First-principles data

Formula; Space group; Theory; Result
Zr4N3O; Cmmm; LDA; DOS within ~0.4 eV of EF 0.346 states/eV per atom
Fe2InGa3Se8; C2; PBEsol; "DOS within ~0.4 eV of EF 0.384 states/eV per atom; spin polarization P close to the Fermi level -87.68 %; maximum atom-resolved spin moment 3.171 Bohr magnetons; FeIn2Se4–FeGa2Se4 mixing energy (I-42m endmembers as reference) 3.375 meV atom⁻¹"